DFT results

GeSiO4 in Pmn21, +4.5% shear strain between [001] and [100] | r2SCAN meta-GGA | conduction-band effective mass: 0.40 m₀
SiO2 in I41/amd | MACE-MPA-0 (machine-learned potential) | formation energy from the elements: -2.72 eV/atom [expt.: SiO2 (α-tridymite): formation enthalpy -909.06 kJ/mol (298 K)]
Ga₅AlAs₅Sb in P3m1, trigonal | DFT (PBEsol) | calculated band-gap energy: 0.00 eV
HfTi₂GeO₈ in Cm, monoclinic | HSEsol | calculated band-gap energy: 3.91 eV
barium monoferrite (BaFe₂S₄), -2% strain applied along the [100] axis | DFT (PBE) | average volume per atom: 22.3 Å³/atom
GeS₂ (germanium disulphide) in P4₂/nmc, tetragonal | r²SCAN+rVV10 (remark: doubtful: it includes the strain energy of another functional's geometry) | formation energy from the elements: -0.43 eV/atom [expt.: GeS2 (phase not stated): formation enthalpy -125.4 kJ/mol, or -0.4332 eV/atom (298 K)]
TiV₂TaO₈ in Pm, monoclinic, fixed TiNb₂TaO₈ cell | revTPSS | magnetic moment per atom: 0.25 μB per atom
Th₂Al in I4/mcm, tetragonal | SevenNet-0 (machine-learned potential) | lowest optical phonon frequency at Γ (imaginary shown as negative): 48.27 cm⁻¹
Co₃TeO₆ (cobalt orthotellurate) in P1̄, triclinic | PBE+U | magnetic moment per atom: 0.00 μB per atom
SnGeTe2 in Pmn21, at 4 GPa | rev-vdW-DF2 | DOS at the Fermi level: 0.072 states/eV per atom
TaNb₄CN₄ in Amm2, orthorhombic | r2SCAN meta-GGA | unit-cell edge length a: 2.872 angstrom | cell length b: 2.971 angstrom | c: 25.71 angstrom | mass density: 9.395 g/cc | nearest-neighbor distance averaged over all atoms: 2.225 angstrom | d_min(N–first shell): 2.196 angstrom
ZrMoTe₄ in P2/m, monoclinic | DFT-LDA | near-Fermi-level density of states (DOS, window half-width ≈ 0.2 eV): 0.713 states/eV per atom